DFT results

compound & system & functional & remark & adsorption energy before reaction (negative if bound) [eV] & reaction energy (from the separated reactants to the separated products) [eV] & reaction energy (from the separated reactants to the separated products, at the best site found) [eV] & reaction energy (from the separated reactants to the adsorbed products, before desorption) [eV] & desorption energy of the gaseous product [eV] \\
\hline
α-cristobalite SiO$_{2}$(101) with 4.9 Q3 silanols (single Si-OH) per nm² & reaction O-V(NEtMe)3* + H2O → O-V(NEtMe)2(OH)* + HNEtMe (co-reactant's ligand exchange; following O-H* + V(NEtMe)4 → O-V(NEtMe)3* + HNEtMe; the grafted V is bonded to one O of the surface), 1.63 nm² supercell & rev-vdW-DF2//r2SCAN+rVV10 & not checked against measurements & -0.59 & -0.09 & -0.35 & -0.67 & 0.58 \\